Calculated properties

compound  symmetry  method  remark  result
Ba2BrLiO6  Fm-3m  PBEsol+D3(BJ)  -  volume 12.7 Å³/atom
IrTi4Zn3  Pmmm  OFR2  doubtful: it includes the strain energy of another functional's geometry  energy of formation -0.40 eV/atom
SrMgLa2O5  Immm  HSE06  -  calculated band gap 4.26 eV
SSeSn4Te2  P4/mmm  SevenNet-l3i5 (machine-learned potential)  -  shear modulus (Hill average) 20.61 GPa; Young's modulus (Hill average) 53.34 GPa; elastic constant C11 70.37 GPa; elastic constant C12 45.83 GPa; elastic constant C13 13.58 GPa; elastic constant C33 102.1 GPa